First-principles data

crystal; system; theory; remark; result
O vacancy near the interface of La-doped HfO2/SiO2 on Si(001); 0.2 Å into the amorphous HfO2 from interface 2, the first interface of SiO2 with HfO2, total charge +1, reaction: H in the O vacancy → the vacancy + H on a nearby anion; r²SCAN + transition-state theory with a kT/h prefactor; "one path at one site in one model; not checked against measurements"; "log10 of the ZPE-corrected forward rate constant in s⁻¹ at 125 °C -8.8; log10 of the ZPE-corrected forward rate constant in s⁻¹ at 400 °C 0.3"
O vacancy in the vicinity of the a-InGaZnO4/a-SiO2 interface (model no. 2); 0.4 Å into the amorphous SiO2 from interface 1, total charge +1, reaction: H in the O vacancy → the vacancy + H on a nearby anion; r²SCAN + transition-state theory with a kT/h prefactor; "one path at one site in one model; may include a change elsewhere in the stack; not checked against measurements"; "log10 of the ZPE-corrected forward rate constant in s⁻¹ at 125 °C -26.3; log10 of the ZPE-corrected forward rate constant in s⁻¹ at 400 °C -10.1"
a Si dangling bond (backed by two O and one Si) near the interface of SiO2 on Si(110); 1.4 Å into the amorphous SiO2 from interface 1, total charge 0, reaction: Si-H → H in one of that atom's back bonds; HSE06 + transition-state theory with a kT/h prefactor; "one path at one site in one model; the bonds that change differ from those named; a lower spin state wasn't relaxed; this method missed its lab check"; "log10 of the ZPE-corrected forward rate constant in s⁻¹ at 125 °C -21.2; log10 of the ZPE-corrected forward rate constant in s⁻¹ at 400 °C -7.0; log10 of the reverse-reaction rate per second with zero-point vibrational energy correction, 125 °C 1.1; log10 of the reverse-reaction rate per second with zero-point vibrational energy correction, 400 °C 6.2"
regular gallium-oxygen bond near the interface of amorphous HfO2 on amorphous InGa3Zn2O8; 2.2 Å into the amorphous InGa3Zn2O8 from interface 1, total charge 0, reaction: Ga-O + H2O → Ga-OH + H-O; r²SCAN + transition-state theory with a kT/h prefactor; "one path at one site in one model; may include a change elsewhere in the stack; not checked against measurements"; "log10 of the ZPE-corrected forward rate constant in s⁻¹ at 125 °C 5.9; log10 of the ZPE-corrected forward rate constant in s⁻¹ at 400 °C 9.0; log10 of the reverse-reaction rate per second with zero-point vibrational energy correction, 125 °C 6.2; log10 of the reverse-reaction rate per second with zero-point vibrational energy correction, 400 °C 9.2"
Ga dangling bond with two As and one O back-bond near the Al2O3/cation-terminated In0.5Ga0.5As(001) interface; 0.5 Å into the In0.5Ga0.5As from interface 2, the lower cation-terminated (001) face of In0.5Ga0.5As against Al2O3, total charge 0, reaction: Ga-H + H′2 → Ga-H′ + HH′; RPBE + transition-state theory with a kT/h prefactor; "one path at one site in one model; the reactants have a lower arrangement; not checked against measurements"; "log10 of the ZPE-corrected forward rate constant in s⁻¹ at 125 °C 8.2; log10 of the ZPE-corrected forward rate constant in s⁻¹ at 400 °C 10.4"
Ga dangling bond (two Sb and one O neighbours) near the interface of Al2O3 on Ga-terminated GaSb(001); 0.2 Å into the GaSb from interface 1, the upper cation-terminated (001) face of GaSb against Al2O3, total charge 0, reaction: Ga• + H2 → Ga-H + H; HISS + transition-state theory with a kT/h prefactor; "one path at one site in one model; the released atom ends up bonded, not free; not checked against measurements"; "log10 of the ZPE-corrected forward rate constant in s⁻¹ at 125 °C -4.9; log10 of the ZPE-corrected forward rate constant in s⁻¹ at 400 °C 2.6"
regular near-interface Si–Si bond in SiO2/Si0.75Ge0.25(001) (Si0.75Ge0.25 pseudomorphic to Si); 1.6 Å into the Si0.75Ge0.25 from interface 1, total charge +1, reaction: Si-H-Si → Si-Si + H on a nearby anion; HSE06 + transition-state theory with a kT/h prefactor; "one path at one site in one model; not checked against measurements"; "log10 of the ZPE-corrected forward rate constant in s⁻¹ at 125 °C -4.4; log10 of the ZPE-corrected forward rate constant in s⁻¹ at 400 °C 2.9"
normal O site near the interface of an amorphous HfO2 film on amorphous InGaZnO4; 2.7 Å into the amorphous InGaZnO4 from interface 1, total charge +1, reaction: O-H → H on another O, sought towards the channel's middle; HISS + transition-state theory with a kT/h prefactor; "one path at one site in one model; may include a change elsewhere in the stack; not checked against measurements"; "log10 of the ZPE-corrected forward rate constant in s⁻¹ at 125 °C 5.5; log10 of the ZPE-corrected forward rate constant in s⁻¹ at 400 °C 8.8; log10 of the reverse-reaction rate per second with zero-point vibrational energy correction, 125 °C 9.8; log10 of the reverse-reaction rate per second with zero-point vibrational energy correction, 400 °C 11.3"
near-interface oxygen vacancy in a-HfO2/a-SiO2; 2.0 Å into the amorphous HfO2 from interface 1, total charge 0, reaction: among the atoms of the O vacancy + H2, a step that breaks Hf-H, Hf-O, Hf-H, Hf-O, Hf-O and Hf-H and forms Hf-O, Hf-H, Hf-O, Hf-O, Hf-O, Hf-O, Hf-H, Hf-H and O-Si; HSE06 + transition-state theory with a kT/h prefactor; "one path at one site in one model; a more direct path may be much lower; may include a change elsewhere in the stack; the start differs between HSE06 and r2SCAN; not checked against measurements"; "log10 of the ZPE-corrected forward rate constant in s⁻¹ at 125 °C 9.2; log10 of the ZPE-corrected forward rate constant in s⁻¹ at 400 °C 11.0"
an N dangling bond (backed by two Si) near the interface of Si2N2O on Si(001); 4.6 Å into the amorphous Si2N2O from interface 1, total charge 0, reaction: N-H → bare N + H on a nearby anion; HSE06 + transition-state theory with a kT/h prefactor; "one path at one site in one model; not checked against measurements"; "log10 of the ZPE-corrected forward rate constant in s⁻¹ at 125 °C -20.9; log10 of the ZPE-corrected forward rate constant in s⁻¹ at 400 °C -6.8; log10 of the reverse-reaction rate per second with zero-point vibrational energy correction, 125 °C 4.4; log10 of the reverse-reaction rate per second with zero-point vibrational energy correction, 400 °C 8.1"
O vacancy near the interface of Hf0.5Zr0.5O2 on SiO2 on Si(001); 0.1 Å into the amorphous SiO2 from interface 2, the first interface of SiO2 with Hf0.5Zr0.5O2, total charge +1, reaction: H in the O vacancy → the vacancy + H on a nearby anion; HISS + transition-state theory with a kT/h prefactor; "one path at one site in one model; not checked against measurements"; "log10 of the ZPE-corrected forward rate constant in s⁻¹ at 125 °C -16.0; log10 of the ZPE-corrected forward rate constant in s⁻¹ at 400 °C -3.9"
Si DB (back bonds: 2 Ge, 1 O) near the HfO2/SiO2/Si0.75Ge0.25(001) interface (Si0.75Ge0.25 pseudomorphic to Si); 0.4 Å into the Si0.75Ge0.25 from interface 4, the lower (001) face of Si0.75Ge0.25 against SiO2, total charge 0, reaction: Si• + HCl → Si-Cl + H; HSE06 + transition-state theory with a kT/h prefactor; "one path at one site in one model; the released atom ends up bonded, not free; not checked against measurements"; "log10 of the ZPE-corrected forward rate constant in s⁻¹ at 125 °C 3.1; log10 of the ZPE-corrected forward rate constant in s⁻¹ at 400 °C 7.3"
an O vacancy near the interface of Al2O3 on GaN(0001); 2.7 Å into the amorphous Al2O3 from interface 1, the Ga face, (0001), of GaN against Al2O3, total charge +1, reaction: H in the O vacancy → the vacancy + H on a nearby anion; HISS + transition-state theory with a kT/h prefactor; "one path at one site in one model; not checked against measurements"; "log10 of the ZPE-corrected forward rate constant in s⁻¹ at 125 °C -15.5; log10 of the ZPE-corrected forward rate constant in s⁻¹ at 400 °C -3.7; log10 of the reverse-reaction rate per second with zero-point vibrational energy correction, 125 °C 5.0; log10 of the reverse-reaction rate per second with zero-point vibrational energy correction, 400 °C 8.5"
C dangling bond (backed by three Si) near the interface of nitrided SiO2 on 4H-SiC(11-20); 0.7 Å into the 4H-SiC from interface 2, total charge 0, reaction: C• + H2 → C-H + H; LC-ωPBE + transition-state theory with a kT/h prefactor; "one path at one site in one model; the same calculation in HSE06 missed its lab check"; "log10 of the ZPE-corrected forward rate constant in s⁻¹ at 125 °C 5.2; log10 of the ZPE-corrected forward rate constant in s⁻¹ at 400 °C 8.6; log10 of the reverse-reaction rate per second with zero-point vibrational energy correction, 125 °C 4.7; log10 of the reverse-reaction rate per second with zero-point vibrational energy correction, 400 °C 8.3"
undercoordinated In with one dangling bond, two bonds to As and one to O near the interface of HfO2-capped, In-terminated InAs(001); 0.3 Å into the InAs from interface 1, the upper cation-terminated (001) face of InAs against HfO2, total charge 0, reaction: In• + HF → In-F + H; r²SCAN+rVV10 + transition-state theory with a kT/h prefactor; "one path at one site in one model; the released atom ends up bonded, not free; not checked against measurements"; "log10 of the ZPE-corrected forward rate constant in s⁻¹ at 125 °C 9.5; log10 of the ZPE-corrected forward rate constant in s⁻¹ at 400 °C 11.1; log10 of the reverse-reaction rate per second with zero-point vibrational energy correction, 125 °C 4.0; log10 of the reverse-reaction rate per second with zero-point vibrational energy correction, 400 °C 7.9"
regular aluminum-oxygen bond near the interface of amorphous Al2O3 on amorphous In3GaZn2O8; 0.0 Å into the amorphous Al2O3 from interface 1, total charge 0, reaction: among the atoms of Al-O + H2, a step that breaks In-O, In-O, Zn-O, O-Al, O-Al, Al-O and H-H and forms Ga-H, Ga-O, In-H, Zn-O, Zn-O, O-Al, O-H and Al-O; r²SCAN+rVV10 + transition-state theory with a kT/h prefactor; "one path at one site in one model; a more direct path may be much lower; may include a change elsewhere in the stack; not checked against measurements"; "log10 of the ZPE-corrected forward rate constant in s⁻¹ at 125 °C -20.1; log10 of the ZPE-corrected forward rate constant in s⁻¹ at 400 °C -6.4; log10 of the reverse-reaction rate per second with zero-point vibrational energy correction, 125 °C -14.9; log10 of the reverse-reaction rate per second with zero-point vibrational energy correction, 400 °C -3.3"
oxygen monovacancy in the near-interface region of HfO2/SiO2 on (001) Si0.5Ge0.5 under Si-matched in-plane strain; 0.3 Å into the Si0.5Ge0.5 from interface 1, the upper (001) face of Si0.5Ge0.5 against SiO2, total charge 0, reaction: Si-Si + H2 → Si-H + H-Si; HSE06 + transition-state theory with a kT/h prefactor; "one path at one site in one model; not checked against measurements"; "log10 of the ZPE-corrected forward rate constant in s⁻¹ at 125 °C -17.2; log10 of the ZPE-corrected forward rate constant in s⁻¹ at 400 °C -4.7; log10 of the reverse-reaction rate per second with zero-point vibrational energy correction, 125 °C -6.0; log10 of the reverse-reaction rate per second with zero-point vibrational energy correction, 400 °C 2.0"
an O vacancy near the interface of amorphous Al2O3 on amorphous InGa3Zn2O8; 5.1 Å into the amorphous Al2O3 from interface 2, total charge 0, reaction: the O vacancy + H2 → 2 H on its cations; HSE06 + transition-state theory with a kT/h prefactor; "one path at one site in one model; the reactants have a lower arrangement; not checked against measurements"; "log10 of the ZPE-corrected forward rate constant in s⁻¹ at 125 °C 3.3; log10 of the ZPE-corrected forward rate constant in s⁻¹ at 400 °C 7.5"
Ge dangling bond back-bonded to three O atoms near the GeO2/Ge(001) interface; 3.7 Å into the amorphous GeO2 from interface 2, total charge +1, reaction: Ge-H + H on an anion → bare Ge + H2; HSE06 + transition-state theory with a kT/h prefactor; "one path at one site in one model; not checked against measurements"; "log10 of the ZPE-corrected forward rate constant in s⁻¹ at 125 °C -4.2; log10 of the ZPE-corrected forward rate constant in s⁻¹ at 400 °C 3.0"
gallium dangling bond back-bonded to three nitrogen atoms near the interface of Al2O3 with the (0001) surface of Al0.25Ga0.75N; 0.9 Å into the Al0.25Ga0.75N from interface 1, the Ga face, (0001), of Al0.25Ga0.75N against Al2O3, total charge 0, reaction: Ga-H + H′2 → Ga-H′ + HH′; r²SCAN+rVV10 + transition-state theory with a kT/h prefactor; "one path at one site in one model; not checked against measurements"; "log10 of the ZPE-corrected forward rate constant in s⁻¹ at 125 °C -0.3; log10 of the ZPE-corrected forward rate constant in s⁻¹ at 400 °C 5.3; log10 of the reverse-reaction rate per second with zero-point vibrational energy correction, 125 °C -5.2; log10 of the reverse-reaction rate per second with zero-point vibrational energy correction, 400 °C 2.4"
dangling bond of N3≡Ga• type near the Si3N4 interface with both polar faces of GaN; 0.6 Å into the GaN from interface 1, the Ga face, (0001), of GaN against Si3N4, total charge +1, reaction: Ga-H + H on an anion → bare Ga + H2; r²SCAN + transition-state theory with a kT/h prefactor; "one path at one site in one model; not checked against measurements"; "log10 of the ZPE-corrected forward rate constant in s⁻¹ at 125 °C -2.1; log10 of the ZPE-corrected forward rate constant in s⁻¹ at 400 °C 4.2; log10 of the reverse-reaction rate per second with zero-point vibrational energy correction, 125 °C 8.7; log10 of the reverse-reaction rate per second with zero-point vibrational energy correction, 400 °C 10.7"
near-interface oxygen vacancy in a-Al2O3/a-InGaZnO4; 2.0 Å into the amorphous Al2O3 from interface 2, total charge +1, reaction: H in the O vacancy → the vacancy + H on a nearby anion; HSE06 + transition-state theory with a kT/h prefactor; "one path at one site in one model; an end point may not be fully relaxed; not checked against measurements"; "log10 of the ZPE-corrected forward rate constant in s⁻¹ at 125 °C -20.6; log10 of the ZPE-corrected forward rate constant in s⁻¹ at 400 °C -6.7; log10 of the reverse-reaction rate per second with zero-point vibrational energy correction, 125 °C 7.6; log10 of the reverse-reaction rate per second with zero-point vibrational energy correction, 400 °C 10.0"
Si dangling bond back-bonded to three Si atoms near the HfO2/Si(001) interface; 0.7 Å into the Si from interface 2, the lower (001) face of Si against HfO2, total charge +1, reaction: Si-H + H on an anion → bare Si + H2; HISS + transition-state theory with a kT/h prefactor; "one path at one site in one model; may include a change elsewhere in the stack; the same calculation in HSE06 missed its lab check"; "log10 of the ZPE-corrected forward rate constant in s⁻¹ at 125 °C -11.9; log10 of the ZPE-corrected forward rate constant in s⁻¹ at 400 °C -1.6"
near-interface oxygen vacancy in a-HfO2/a-In3GaZn2O8; 2.9 Å into the amorphous In3GaZn2O8 from interface 1, total charge 0, reaction: the O vacancy + H2 → 2 H on its cations; HSE06 + transition-state theory with a kT/h prefactor; "one path at one site in one model; the reactants have a lower arrangement; not checked against measurements"; "log10 of the ZPE-corrected forward rate constant in s⁻¹ at 125 °C -0.4; log10 of the ZPE-corrected forward rate constant in s⁻¹ at 400 °C 5.2"